{"formula": "PtSTe", "sg": "F-43m, no. 216", "xc": "optB88-vdW", "calculated minimum direct energy gap [eV]": 0.782}